{"compound": "MoCr7", "space_group": "R-3m, no. 166", "system": "Fe incorporated on the Cr sublattice (site 3 of 3), 1 in every 28 substituted", "method": "r²SCAN+rVV10", "remark": "doubtful: it includes the strain energy of another functional's geometry", "substitution energy [eV]": -5.93}
{"compound": "Ti3VGeSi7", "space_group": "P2, no. 3", "system": "neutral Ti monovacancy (next to 10 Si), 36-atom supercell, elemental reference states", "method": "HSE06", "remark": "doubtful: it includes the strain energy of another functional's geometry", "formation energy [eV]": 4.26}
{"compound": "La2ScRh4P3", "space_group": "P-4m2", "system": "neutral La vacancy, 30-atom cell, from the pure elements", "method": "r²SCAN+D3(BJ)", "formation energy [eV]": 4.10}
{"compound": "RuCo2Ni3Al6", "space_group": "Pmm2, no. 25", "method": "vdW-DF2", "net magnetic moment [μB/atom]": 0.07}